Computed values

r2SCAN run on SrBeF4 in P21/c, Al substituting for Be, 1 in 8 finished: ΔE_sub = 2.7 eV
SevenNet-l3i5 (machine-learned potential) run on titanium tantalum aluminum carbide Ti3Ta2Al2C3 in R3m, #160, Zn replacing Al (next to 6 Al, 3 Ta and 3 Ti), on 1 of 8 sublattice sites finished: ΔE_sub = 0.5 eV
PET-MAD-S 1.6 (machine-learned potential) run on titanium sulfide Ti2S3 in R-3, #148, Sb replacing S, on 1 of 18 sublattice sites finished: ΔE_sub = 2.6 eV
PBEsol run on Ca3AsClBr2 in P4/mmm, Ge substituting for As, 1 in 4 finished: ΔE_sub = 2.6 eV
r2SCAN run on In2Al2N3P in Pm, #6, As replacing N (site 1 of 3), on 1 of 12 sublattice sites finished: ΔE_sub = 0.1 eV
PBEsol run on LT-TiPtGe, Br replacing Ge, on 1 of 8 sublattice sites finished: ΔE_sub = 3.4 eV
r2SCAN run on SrRu2GeP in I4mm, Co substituting for Ru, 1 in 10 finished: ΔE_sub = 0.5 eV
HSE06 run on ScAuSnS2Se in Cmcm, Ag substituting for Au, 1 in 6 (remark: doubtful: it includes the strain energy of another functional's geometry) finished: ΔE_sub = 0.0 eV
HSE06 run on gallium aluminum sulfide GaAlS3 in R32, #155, Sb replacing S (site 1 of 2), on 1 of 24 sublattice sites finished: ΔE_sub = 3.2 eV
LDA run on NaHgPbSb in F-43m, Sn substituting for Sb, 1 in 8 (remark: doubtful: it includes the strain energy of another functional's geometry) finished: ΔE_sub = 0.2 eV
PET-OMat-S (machine-learned potential) run on zirconium copper silicide Zr3Cu4Si4 in C2/m, #12, Hf replacing Zr (12-fold site), on 1 of 9 sublattice sites finished: ΔE_sub = 0.2 eV
mBEEF run on Si2N2O in Cmc21, Cd substituting for Si, 1 in 16 (remark: doubtful: it includes the strain energy of another functional's geometry) finished: ΔE_sub = 9.3 eV
SOGGA11 run on ordered Mg1.5Zn0.5SnO3 in Pm, #6, Se replacing O (next to 1 Mg and 3 Sn), on 1 of 24 sublattice sites (remark: doubtful: it includes the strain energy of another functional's geometry) finished: ΔE_sub = 2.8 eV
r2SCAN run on L12 TaRh3, Sn replacing Rh, on 1 of 24 sublattice sites finished: ΔE_sub = 0.6 eV
PET-MAD-S 1.6 (machine-learned potential) run on antiperovskite Ba3SnO in Pm-3m, #221, P replacing Sn, on 1 of 7 sublattice sites finished: ΔE_sub = -0.2 eV
PBEsol run on cubic SrTiO3 in Pm-3m, Mo substituting for Ti, 1 in 8 finished: ΔE_sub = 3.9 eV